[LAK on r2SCAN geometries] amorphous InGaZnO₄ cooled from the melt at 270 K/ps, O atom (bonded to 1 In, 1 Ga and 1 Zn; 2.77 Å from the defect) at an O vacancy holding one H (charge +1; as H on metal; the missing O was bonded to 1 In, 1 Ga and 2 Zn; nearest metals Ga at 1.9 Å, Zn at 2.0 Å, In at 2.1 Å, Zn at 2.6 Å and Ga at 3.5 Å) (remark: such values missed their lab check; a learned potential made the glass; the sign means little, as η is near 1): C_Q (e²qQ/h) of ¹⁷O = 4.20 MHz